At the r²SCAN level, LiDyZrS4 in Imma shows a mean Bader basin volume (Li) of 4.0 Å³, a mean Bader basin volume (Dy) of 15.4 Å³, a mean Bader basin volume (Zr) of 12.5 Å³ and a mean Bader basin volume (S) of 32.5 Å³.

According to r²SCAN, LaNi2Cu4 in I4/mmm has a mean Bader basin volume (La) of 18.7 Å³, a mean Bader basin volume (Ni) of 13.3 Å³ and a mean Bader basin volume (Cu) of 13.3 Å³.

According to r²SCAN+rVV10, Li3Mg5GeBi3 in R3m has a mean Bader basin volume (Li) of 4.1 Å³, a mean Bader basin volume (Mg) of 8.1 Å³, a mean Bader basin volume (Ge) of 55.0 Å³ and a mean Bader basin volume (Bi) of 62.0 Å³.

According to r²SCAN+U, dicalcium ferrite in Pbam has a mean Bader basin volume (Ca) of 11.6 Å³, a mean Bader basin volume (Fe) of 8.5 Å³ and a mean Bader basin volume (O) of 13.4 Å³.

According to r²SCAN+U, Ni-diopside (CaNiSi2O6) has a mean Bader basin volume (Ca) of 11.6 Å³, a mean Bader basin volume (Ni) of 8.7 Å³, a mean Bader basin volume (Si) of 2.8 Å³ and a mean Bader basin volume (O) of 13.9 Å³.

According to r²SCAN, Ca2Zn4GaSi3 in P-4m2 has a mean Bader basin volume (Ca) of 13.9 Å³, a mean Bader basin volume (Zn) of 16.3 Å³, a mean Bader basin volume (Ga) of 19.1 Å³ and a mean Bader basin volume (Si) of 22.6 Å³.

At the r²SCAN level, Y2W2C3 in C2/m shows a mean Bader basin volume (Y) of 14.2 Å³, a mean Bader basin volume (W) of 17.6 Å³ and a mean Bader basin volume (C) of 13.3 Å³.

According to r²SCAN, LaNi9Ge2 in I4_1/amd has a mean Bader basin volume (La) of 19.2 Å³, a mean Bader basin volume (Ni) of 12.0 Å³ and a mean Bader basin volume (Ge) of 13.0 Å³.

At the r²SCAN level, La3Ni8Zn in R3m shows a mean Bader basin volume (La) of 19.0 Å³, a mean Bader basin volume (Ni) of 13.9 Å³ and a mean Bader basin volume (Zn) of 14.7 Å³.

At the r²SCAN level, VMo2Al in P4_2/mmc shows a mean Bader basin volume (V) of 12.1 Å³, a mean Bader basin volume (Mo) of 18.3 Å³ and a mean Bader basin volume (Al) of 9.9 Å³.

At the r²SCAN level, Ag2ZnAuF6 in P-1 shows a mean Bader basin volume (Ag) of 18.1 Å³, a mean Bader basin volume (Zn) of 8.3 Å³, a mean Bader basin volume (Au) of 17.9 Å³ and a mean Bader basin volume (F) of 12.3 Å³.

According to r²SCAN, La2Rh3PtP4 in P-4m2 has a mean Bader basin volume (La) of 19.5 Å³, a mean Bader basin volume (Rh) of 16.7 Å³, a mean Bader basin volume (Pt) of 19.5 Å³ and a mean Bader basin volume (P) of 15.8 Å³.

According to r²SCAN, Nb3O7Cl in Pnma has a mean Bader basin volume (Nb) of 9.6 Å³, a mean Bader basin volume (O) of 15.2 Å³ and a mean Bader basin volume (Cl) of 27.0 Å³.

According to r²SCAN, FeCo8Ir2 in C2/m has a mean Bader basin volume (Fe) of 10.9 Å³, a mean Bader basin volume (Co) of 10.7 Å³ and a mean Bader basin volume (Ir) of 16.3 Å³.

At the r²SCAN+rVV10 level, C12H16BrFN2Pd in P-1 shows a mean Bader basin volume (N) of 14.6 Å³, a mean Bader basin volume (H) of 6.4 Å³, a mean Bader basin volume (Pd) of 22.1 Å³, a mean Bader basin volume (C) of 10.0 Å³, a mean Bader basin volume (Br) of 38.7 Å³ and a mean Bader basin volume (F) of 16.7 Å³.

According to r²SCAN+rVV10, Cs3LaNp2Te6 in C2/m has a mean Bader basin volume (Cs) of 40.9 Å³, a mean Bader basin volume (La) of 24.0 Å³, a mean Bader basin volume (Np) of 24.4 Å³ and a mean Bader basin volume (Te) of 50.7 Å³.

According to r²SCAN, SmV2O6(IO3) in Pbcm has a mean Bader basin volume (Sm) of 14.9 Å³, a mean Bader basin volume (V) of 7.2 Å³, a mean Bader basin volume (I) of 14.9 Å³ and a mean Bader basin volume (O) of 15.1 Å³.

According to r²SCAN+rVV10, C24H26Co in P-1 has a mean Bader basin volume (Co) of 11.0 Å³, a mean Bader basin volume (C) of 10.1 Å³ and a mean Bader basin volume (H) of 7.3 Å³.

At the r²SCAN level, Sr2Ni5Sn4 in C2/m shows a mean Bader basin volume (Sr) of 20.3 Å³, a mean Bader basin volume (Ni) of 15.6 Å³ and a mean Bader basin volume (Sn) of 27.3 Å³.

At the r²SCAN level, BaSrCl2F2 in P4mm shows a mean Bader basin volume (Ba) of 23.4 Å³, a mean Bader basin volume (Sr) of 17.6 Å³, a mean Bader basin volume (Cl) of 30.3 Å³ and a mean Bader basin volume (F) of 14.0 Å³.

According to r²SCAN, Ag2Au2Ga3 in C2/m has a mean Bader basin volume (Ag) of 18.7 Å³, a mean Bader basin volume (Au) of 21.9 Å³ and a mean Bader basin volume (Ga) of 15.6 Å³.

According to r²SCAN+rVV10, FeZrTe2 in Pmna has a mean Bader basin volume (Fe) of 13.9 Å³, a mean Bader basin volume (Zr) of 15.3 Å³ and a mean Bader basin volume (Te) of 36.7 Å³.

According to r²SCAN, Fe3Ni12Cu in P4/mmm has a mean Bader basin volume (Fe) of 10.0 Å³, a mean Bader basin volume (Ni) of 11.0 Å³ and a mean Bader basin volume (Cu) of 10.6 Å³.

At the r²SCAN level, Ni3Ir13 in Amm2 shows a mean Bader basin volume (Ni) of 10.0 Å³ and a mean Bader basin volume (Ir) of 14.5 Å³.